Computed values

When a neutral selenium interstitial (Se_i) in Al3 H6 Na1 O14 Se2 in R-3m (26-atom cell, from the pure elements) is calculated with PBE (remark: doubtful: it includes the strain energy of another functional's geometry), the defect formation energy is 3.61 eV. When Mo1 P3 Ta1 W1(010) surface in Amm2 (8.1 Å film) is calculated with PBEsol, the work function is 4.52 eV. We ran PBEsol on a neutral silicon vacancy (V_Si) (site 7 of 9) in ordered Ge0.25Si0.75 in P1 (24-atom cell) and found that its mean outward shift of the defect site's first shell of neighbours is -0.143 Å and its largest shift of a host atom is 0.335 Å. We ran PBE on Co5 Ru1(001) surface in P2/m (12.4 Å film) and found that its work function is 5.00 eV. We ran PBE on a neutral phosphorus vacancy (V_P) (site 3 of 3) in ordered In0.2Al0.8P0.6As0.4 in Cm (30-atom cell) and found that its mean outward shift of the defect site's first shell of neighbours is -0.131 Å and its largest shift of a host atom is 0.566 Å. When tungsten on the zirconium site (W_Zr) in hexagonal Laves phase ZrOs2 (1 in 12) is calculated with r2SCAN+SOC (remark: doubtful: it includes the strain energy of another functional's geometry), the substitution energy is 2.58 eV. We ran PBE on P substituting for O (next to 1 Ir and 2 Ti) in TiIrO4 in Pmmm (1 in 16) and found that its substitution energy is 5.64 eV. We ran LDA on Ca1 Hf1 Si2(010) surface in Amm2 (10.0 Å film) and found that its density of states at the Fermi level is 0.570 states/eV per atom. When C3 Hf2 Ti1(001) surface in Immm (19.1 Å film) is calculated with PW91, the work function is 3.38 eV. When the (010) surface of Pb3Sn2S5 in C2/m (8.8 Å film) is calculated with PBEsol, the electron affinity is 3.59 eV. When CoNiSi2 in Pmc21 is calculated with PBE, the lattice constant a is 3.138 Å, the lattice constant b is 5.822 Å, the lattice constant c is 5.239 Å, the density is 6.032 g/cm³, the mean distance to the nearest neighbour is 2.278 Å and the shortest distance between two atoms is 2.262 Å. When Y3TlZnAs4 in P-43m is calculated with PET-OMat-S (machine-learned potential), the shear modulus (Hill average) is 5.99 GPa, the Young's modulus (Hill average) is 17.03 GPa, the elastic constant C11 is 52.21 GPa, the elastic constant C12 is 28.83 GPa, the elastic constant C44 is 3.69 GPa and the highest zone-centre vibration of the computed cell is 202.0 cm⁻¹. We ran LDA on a (111) film of NiAg3 (about 9 Å thick, with Cu for the outermost Ag) and found that its work function is 4.86 eV. We ran rev-vdW-DF2 on a two-dimensional structure of orthorhombic GeSe (1 layer) and found that its cleavage energy is 0.48 J/m². When indium on the palladium site (In_Pd) in Ir2 Pd1 in I4/mmm (under -0.8% of biaxial strain in the (001) plane, 11.1% In) is calculated with PBEsol, the lattice constant a is 2.699 Å, the lattice constant c is 11.79 Å, the mean distance from the doped site to its 12 nearest neighbours is 2.769 Å and the change in volume per atom is 1.127 %. When Au1 Ga1 Ge1 Se2 Te2 in C2 is calculated with PBE, the mean distance from Se to its 3 nearest neighbours is 2.538 Å and the mean distance from Te to its 3 nearest neighbours is 2.677 Å.